DFT results

a (20-23) grain boundary in Ru with O in hole 1 | DFT (r2SCAN) | ΔE_seg per defect -2.59 eV | grain boundary energy (GBE) 0.39 J/m² | GB excess volume 0.412 Å | RA product 0.741 fΩ m²
a Σ5(310) grain boundary in Mo with S in hole 1 and S in hole 3 | HSE06 (our DFT code, on a learned potential's structure, coarse mesh) | ΔE_seg per defect -2.62 eV
Cu Σ5(210) grain boundary with substitutional S at the tight site in a 2-fold supercell | r²SCAN (VASP, on a learned potential's structure, cutoff ev: 450, mesh ang: 32) | ΔE_seg per defect -1.07 eV | grain boundary energy (GBE) 0.41 J/m²
a Σ19(331) grain boundary in Co with N in hole 1 | r²SCAN (VASP, cutoff ev: 450, mesh ang: 32) | ΔE_seg per defect -0.81 eV
a Σ17(530) grain boundary in Mo with O in hole 2 | r²SCAN (VASP, on a learned potential's structure, cutoff ev: 450, mesh ang: 32, semicore: True) | ΔE_seg per defect -2.25 eV
H-doped W Σ7(123) grain boundary (interstitial site 2) | HSE06 (VASP, on a learned potential's structure, mesh ang: 19) | ΔE_seg per defect -0.9 eV | grain boundary energy (GBE) 1.98 J/m²
Co Σ27(115) GB with C segregated to the small-volume substitutional site | DFT (r2SCAN) | ΔE_seg per defect -0.83 eV | GB excess volume 0.347 Å
Σ3 (110) twist grain boundary in Cu with a vacancy at the loose site | r²SCAN (VASP, on a learned potential's structure, grain ang: 13.5, mesh ang: 32, relaxed ang: 10) | ΔE_seg per defect -0.118 eV | grain boundary energy (GBE) 1.46 J/m²
Mo Σ5(310) grain boundary with substitutional B at the tight site | LDA (VASP, on a learned potential's structure, mesh ang: 32) | ΔE_seg per defect -3.88 eV
Σ5 (310) boundary in iridium containing a substitutional chlorine impurity at the expanded site | r²SCAN (our DFT code, on a learned potential's structure, mesh ang: 24, spin orbit: True) | ΔE_seg per defect -2.52 eV
Σ7(123) grain boundary in Rh with H at interstitial site 1, S at interstitial site 3, substitutional H at the loose site and substitutional P at the tight site | r²SCAN (VASP, on a learned potential's structure, coarse mesh, grain ang: 13, relaxed ang: 9) | ΔE_seg per defect -0.88 eV
Σ9(114) W grain boundary with the atom at the expanded site removed | DFT (r2SCAN) | ΔE_seg per defect -3.42 eV | grain boundary energy (GBE) 2.65 J/m² | GB excess volume 0.343 Å | RA product 1.287 fΩ m²
Σ3 (112) twin boundary in tungsten with silicon replacing the host atom at the crowded site | r²SCAN (our DFT code, on a learned potential's structure, mesh ang: 24) | ΔE_seg per defect -0.29 eV | grain boundary energy (GBE) 0.49 J/m²
2-fold supercell of the ruthenium (10-12) grain boundary co-doped with carbon (interstitial site 3) and boron (loose substitutional site) | r²SCAN (our DFT code, on a learned potential's structure, mesh ang: 32) | ΔE_seg per defect -0.32 eV | grain boundary energy (GBE) 0.72 J/m²
Co Σ11(113) with B_i at GB site 1 | r²SCAN (VASP, cutoff ev: 450, mesh ang: 32) | ΔE_seg per defect -1.62 eV | grain boundary energy (GBE) -1.98 J/m²
Mo Σ11(113) with C_i at GB site 1 | DFT (r2SCAN) | ΔE_seg per defect -2.84 eV | grain boundary energy (GBE) 0.66 J/m² | GB excess volume 0.352 Å | RA product 0.881 fΩ m²